Calculated properties

We ran optB88-vdW//rev-vdW-DF2 on cyclo[CCHCHCHCHCH]* + * → cyclo[CCCHCHCHCH]* + H* on Ti5Si3(0001) (Si/Ti-terminated) (remark: not checked against measurements; the program warned about an electronic state) and found that its ΔEr (each adsorbed species calculated separately) is -1.55 eV. When dissociation of adsorbed AlH2F into AlH2* and F* on Al-terminated Ni2Al3(10-11) is calculated with optB88-vdW//rev-vdW-DF2 (remark: this method puts whole depositions too far uphill), the ΔEr (each adsorbed species calculated separately) is 0.13 eV. When the reaction OH* + N2H4 → NHNH2* + H2O (surface group's replacement) on hydroxylated α-Al2O3(0001) with 15.3 bridging OH per nm² (1.37 nm² cell) is calculated with r2SCAN+rVV10 (remark: not checked against measurements; the product isn't quite the equation's), the reaction energy with reactants and products at infinite separation is 2.99 eV, the energy change on going from infinitely separated reactants to surface-bound products, before any desorb is 2.09 eV and the desorption energy E_des of the gaseous product is 0.90 eV. We ran RPBE//r2SCAN+rVV10 on the reaction O-H* + O-Fe(iPr-amd)* → (O)2Fe* + HiPr-amd (later ligand exchange; following O-H* + Fe(iPr-amd)2 → O-Fe(iPr-amd)* + HiPr-amd; the grafted Fe is bonded to one O of the surface; iPr-amd = N,N'-diisopropylacetamidinato) on amorphous SiO2 with an areal OH density of 4.1 groups/nm² (1.45 nm² cell) (remark: not checked against measurements; one patch of a glass that a learned potential made) and found that its E_rxn to the isolated products, best site sampled is 0.36 eV.